{"formula": "Cl₆CsNi₂Rb", "sg": "P6̄m2, hexagonal", "xc": "PBEsol", "remark": "doubtful", "hole mass (harmonic mean over directions) [m_e]": 1.517}
{"formula": "Sn3Se2S4", "sg": "P-1", "case": "sheet, 1 layer", "xc": "PBE+D3(BJ)", "hole mass (harmonic mean over directions) [m_e]": 0.452}